DFT results

A substitutional Al impurity at the Ga site in cubic Ba2RuIrGa6 (space group Fm-3m, cubic) (sublattice concentration 1/24) was studied in DFT (PBEsol), where its substitution energy E_sub equals 0.1 eV.